Computed values

## Cu2ScO4 in C2/c
DFT-r2SCAN results
valence-band separation E_v1 − E_v2 within the VBM spin channel: 0.00 eV

## CdNiF5 in C2/c, No. 15
r2SCAN+U results
valence-band separation E_v1 − E_v2 within the VBM spin channel: 0.00 eV

## Ca3Fe2Re2O12 in P1
r2SCAN+U results
valence-band separation E_v1 − E_v2 within the VBM spin channel: 0.06 eV

## Cs2CmF6 in P-3m1
DFT-r2SCAN results
valence-band separation E_v1 − E_v2 within the VBM spin channel: 0.00 eV
energy distance to the opposite-spin VBM: 1.56 eV